Within binary-encounter-Bethe (BEB) theory on G0W0 levels//ωB97X-D3(BJ), gaseous ZnMe(NSi2H6) (name: (disilylamido)(methyl)zinc) (remark: not checked against measurements) is found to have a total electron-impact ionization cross section at 10 eV of 0.0437 Å², a total electron-impact ionization cross section at 12 eV of 0.497 Å², a total electron-impact ionization cross section at 15 eV of 2.52 Å², a total electron-impact ionization cross section at 20 eV of 6.36 Å², a total electron-impact ionization cross section at 30 eV of 11.6 Å² and a total electron-impact ionization cross section at 50 eV of 15.5 Å².

Within binary-encounter-Bethe (BEB) theory on G0W0 levels//ωB97X-D3(BJ), gaseous Te(SMe)2 (name: bis(methanethiolato)tellurium) (remark: not checked against measurements) is found to have a total electron-impact ionization cross section at 10 eV of 0.921 Å², a total electron-impact ionization cross section at 12 eV of 2.60 Å², a total electron-impact ionization cross section at 15 eV of 5.51 Å², a total electron-impact ionization cross section at 20 eV of 10.3 Å², a total electron-impact ionization cross section at 30 eV of 16.4 Å² and a total electron-impact ionization cross section at 50 eV of 20.1 Å².

Within binary-encounter-Bethe (BEB) theory on G0W0 levels//ωB97X-D3(BJ), gaseous PMe2(NiPr2) (name: (diisopropylamino)dimethylphosphine) (remark: not checked against measurements) is found to have a total electron-impact ionization cross section at 10 eV of 0.730 Å², a total electron-impact ionization cross section at 12 eV of 1.63 Å², a total electron-impact ionization cross section at 15 eV of 4.65 Å², a total electron-impact ionization cross section at 20 eV of 11.7 Å², a total electron-impact ionization cross section at 30 eV of 21.7 Å² and a total electron-impact ionization cross section at 50 eV of 29.5 Å².

gaseous RuCl2Br (name: bromodichlororuthenium) was studied in binary-encounter-Bethe (BEB) theory on Hartree-Fock orbitals with an ωB97M-V threshold (remark: not checked against measurements), where its total electron-impact ionization cross section at 10 eV equals 0.0165 Å² and its total electron-impact ionization cross section at 12 eV equals 0.176 Å².

gaseous MoCl(CO)3 (name: tricarbonylchloromolybdenum) was studied in binary-encounter-Bethe (BEB) theory on G0W0 levels//ωB97X-D3(BJ) (remark: not checked against measurements), where its total electron-impact ionization cross section at 10 eV equals 0.334 Å², its total electron-impact ionization cross section at 12 eV equals 1.07 Å², its total electron-impact ionization cross section at 15 eV equals 2.76 Å², its total electron-impact ionization cross section at 20 eV equals 6.25 Å², its total electron-impact ionization cross section at 30 eV equals 11.7 Å² and its total electron-impact ionization cross section at 50 eV equals 16.3 Å².

gaseous Ir(OH)3 (name: trihydroxoiridium) was studied in binary-encounter-Bethe (BEB) theory on G0W0 levels//ωB97X-D3(BJ) (remark: not checked against measurements), where its total electron-impact ionization cross section at 10 eV equals 0.380 Å², its total electron-impact ionization cross section at 12 eV equals 1.10 Å², its total electron-impact ionization cross section at 15 eV equals 2.47 Å², its total electron-impact ionization cross section at 20 eV equals 5.08 Å², its total electron-impact ionization cross section at 30 eV equals 8.77 Å² and its total electron-impact ionization cross section at 50 eV equals 12.0 Å².

gaseous HfPhCl3 (name: trichloro(phenyl)hafnium) was studied in binary-encounter-Bethe (BEB) theory on G0W0 levels//ωB97X-D3(BJ) (remark: not checked against measurements), where its total electron-impact ionization cross section at 10 eV equals 0.142 Å², its total electron-impact ionization cross section at 12 eV equals 0.974 Å², its total electron-impact ionization cross section at 15 eV equals 4.47 Å², its total electron-impact ionization cross section at 20 eV equals 11.1 Å², its total electron-impact ionization cross section at 30 eV equals 20.0 Å² and its total electron-impact ionization cross section at 50 eV equals 26.9 Å².

Within binary-encounter-Bethe (BEB) theory on G0W0 levels//ωB97X-D3(BJ), gaseous Ru(acac)(CO)2 (name: (acetylacetonato)dicarbonylruthenium) (remark: not checked against measurements) is found to have a total electron-impact ionization cross section at 10 eV of 0.554 Å², a total electron-impact ionization cross section at 12 eV of 1.80 Å², a total electron-impact ionization cross section at 15 eV of 4.05 Å², a total electron-impact ionization cross section at 20 eV of 9.65 Å², a total electron-impact ionization cross section at 30 eV of 18.2 Å² and a total electron-impact ionization cross section at 50 eV of 25.7 Å².

gaseous MoBr(CO)4 (name: bromotetracarbonylmolybdenum) was studied in binary-encounter-Bethe (BEB) theory on G0W0 levels//ωB97X-D3(BJ) (remark: not checked against measurements), where its total electron-impact ionization cross section at 10 eV equals 0.549 Å², its total electron-impact ionization cross section at 12 eV equals 1.82 Å², its total electron-impact ionization cross section at 15 eV equals 3.98 Å², its total electron-impact ionization cross section at 20 eV equals 8.12 Å², its total electron-impact ionization cross section at 30 eV equals 14.7 Å² and its total electron-impact ionization cross section at 50 eV equals 20.2 Å².

Within binary-encounter-Bethe (BEB) theory on G0W0 levels//ωB97X-D3(BJ), gaseous Al(OiPr) (name: isopropoxoaluminium) (remark: not checked against measurements) is found to have a total electron-impact ionization cross section at 10 eV of 0.365 Å², a total electron-impact ionization cross section at 12 eV of 1.18 Å², a total electron-impact ionization cross section at 15 eV of 2.76 Å², a total electron-impact ionization cross section at 20 eV of 5.90 Å², a total electron-impact ionization cross section at 30 eV of 10.1 Å² and a total electron-impact ionization cross section at 50 eV of 13.4 Å².

Within binary-encounter-Bethe (BEB) theory on G0W0 levels//ωB97X-D3(BJ), gaseous Co(CO)2(NO) (name: dicarbonyl(nitrosyl)cobalt) (remark: not checked against measurements; spin-contaminated) is found to have a total electron-impact ionization cross section at 10 eV of 0.324 Å², a total electron-impact ionization cross section at 12 eV of 0.880 Å², a total electron-impact ionization cross section at 15 eV of 1.65 Å², a total electron-impact ionization cross section at 20 eV of 3.66 Å², a total electron-impact ionization cross section at 30 eV of 7.48 Å² and a total electron-impact ionization cross section at 50 eV of 11.3 Å².

Within binary-encounter-Bethe (BEB) theory on G0W0 levels//ωB97X-D3(BJ), gaseous MoCl3Br (name: bromotrichloromolybdenum) (remark: not checked against measurements) is found to have a total electron-impact ionization cross section at 10 eV of 0.114 Å², a total electron-impact ionization cross section at 12 eV of 0.528 Å², a total electron-impact ionization cross section at 15 eV of 3.09 Å², a total electron-impact ionization cross section at 20 eV of 8.00 Å², a total electron-impact ionization cross section at 30 eV of 14.0 Å² and a total electron-impact ionization cross section at 50 eV of 18.5 Å².